Simulation summary

Ag5 Al10 Cd1 in Cm, widely separated impurity pair; DFT (r2SCAN); minimum distance between the two cadmium atoms: 4.970 angstrom
Cl1 F3 K2 Pd1 in Amm2, neutral Vac_Cl defect, 28-atom supercell, elemental reference states; vdW-DF (remark: doubtful: it includes the strain energy of another functional's geometry); formation enthalpy: 2.5 eV
Hf1 Se2 Ta1 Te2 in Cm; r²SCAN+D3(BJ); atomic volume: 26 Å3/atom
As1 Pt1 Sb1 in P2_1/c, (001) surface, d_slab = 6.3 Å; hybrid DFT (HSE06); D(E) averaged from about 0.2 eV below to about 0.2 eV above EF: 0.300 states/eV per atom